Simulation summary

* LuNaO$_{2}$(001) slab (#141), thickness t = 10.1 Å: PBE mean nearest-neighbor separation 2.206 Å, height difference between the highest and lowest nuclei in the film 8.190 Å, minimum atomic pair distance r$_{min}$ 2.100 Å
* C4AsP3Te2, sheet: PBEsol mean nearest-neighbor separation 1.976 Å, thickness d from the bottommost to the topmost atom 6.455 Å, cell parameter a 3.024 Å, unit-cell edge length b 5.226 Å, average bond length from As to its 3 closest atoms 2.010 Å, average bond length from P to its 3 closest atoms 1.881 Å